Calculated properties

DFT (PBEsol) run on Hf₂TiS₆, V_Ti[0] in a sheet, cell size N_atoms = 36 (remark: doubtful) finished: work function = 6.54 eV
r2SCAN+rVV10 run on Mg₅Sb (Cmmm) finished: density of states within about 0.4 eV of the Fermi energy = 0.370 states/eV per atom
DFT (PBEsol) run on epsilon-FeSi, Ge_Fe, 1 out of 16 finished: cell parameter a = 4.430 Å, average bond length at the dopant site (13 nearest neighbors) = 2.587 Å, change in cell volume per atom = 1.803 %
DFT (PBEsol) run on Pb₅CdS₆ (C2/m) (remark: doubtful) finished: me* = 0.20 m_0
MACE-MPA-0 (machine-learned potential) run on Sc2Mn2PbSi (Imma) finished: vt (polycrystal) = 2.421 km s⁻¹, Debye temperature ΘD from the average sound velocity = 301.7 K
BEEF-vdW run on IrNi₄Zn₅(110) (P4/mmm), thickness t = 8.3 Å finished: calculated energy gap = 0.00 eV
r2SCAN meta-GGA run on Au₃Ag₇Ga (P3) finished: cell parameter a = 5.746 Å, lattice constant c = 6.974 Å
r2SCAN+rVV10+SOC run on ordered PbS₀.₅Te₀.₅ (R3m) finished: calculated widest gap in the density of states around EF = 0.502 eV, calculated HOMO-LUMO energy gap ΔEHL = 0.502 eV
DFT (PBEsol) run on NiF₃ (R3̄) finished: average volume per atom = 10.7 Å^3/atom
optB88-vdW run on Cd3Zn3S2Se4 (Pm) finished: calculated widest gap in the density of states around EF = 0.640 eV, calculated HOMO-LUMO energy gap ΔEHL = 0.640 eV
HISS+SOC run on TaNbSn(100) (I4mm), thickness t = 8.8 Å finished: calculated energy gap = 0.00 eV
DFT (PBEsol) run on Si₅C (Cmc2₁), Fᵢ[0], cell size N_atoms = 60 finished: density of states within about 0.4 eV of the Fermi energy = 0.106 states/eV per atom
DFT (PBEsol) run on Cr₃PdN (R3̄m), Ni_Pd, 1 out of 7 (remark: doubtful) finished: substitution energy = 0.06 eV
DFT (PBEsol) run on MgScPt (P6̄2m) finished: incompressibility = 103 GPa
r2SCAN meta-GGA run on ordered Ga₀.₂₅Al₀.₇₅N (P4̄m2) finished: cell parameter a = 3.115 Å, lattice constant c = 8.789 Å
r2SCAN meta-GGA run on TaTiRh2Cu8 (P-4m2) finished: density of states within about 0.4 eV of the Fermi energy = 0.512 states/eV per atom, energy of mixing ΔE_mix (reference states: TaRhCu₄ and TiRhCu₄, both in space group F4̄3m) = -2.964 meV/atom
HSE06 hybrid DFT run on ordered Cd₀.₈Zn₀.₂S₀.₈Te₀.₂(100) (I4̄m2), thickness t = 6.2 Å finished: ionization potential (IP) = 5.58 eV
mBEEF run on Sr₃SeTe₂(001) (Immm), thickness t = 20.6 Å finished: calculated energy gap = 2.04 eV
HISS run on Ta₁₁W(010) (Cmmm), thickness t = 20.8 Å finished: calculated energy gap = 0.00 eV
PBEsol+DMFT run on 2H-ScCuO₂, substitutional vanadium impurity at the Cu site, dopant: V, 25% finished: largest paramagnetic-state d-shell local moment at long times = 2.909 μB, instantaneous d-shell moment (maximum over sites) = 3.082 μB
sX-LDA run on BiBO3 (P21/c), (001) surface, 7.9 Å film finished: calculated energy gap = 4.45 eV
DFT (PBEsol) run on La₃CrAlS₇ (P6₃) (remark: doubtful: the moment doesn't fit the electron count, so bands are partly filled on this k-mesh) finished: highest spin magnetic moment among all atomic sites = 3.113 μB
optB88-vdW run on Y₅Si₃ (Fmmm), Ge_Si (10-fold site), 1 out of 12 (remark: doubtful: it includes the strain energy of another functional's geometry) finished: substitution energy = -0.39 eV
r2SCAN meta-GGA run on ordered Cd₀.₄Zn₀.₆Se(100) (I4̄m2), thickness t = 6.1 Å finished: surface energy per unit area = 0.42 J/m^2